Compound; Symmetry; Functional; Remark; Excess enthalpy over a mechanical mixture of I41md Ga2S3 and I41md Ga2Te3 [meV atom⁻¹]
Ga2TeS2; I4_1md; HSE06 hybrid DFT; doubtful: it includes the strain energy of another functional's geometry; -26.12
Ga2Te2S; Cc; r2SCAN+D3(BJ); doubtful: it includes the strain energy of another functional's geometry; -26.09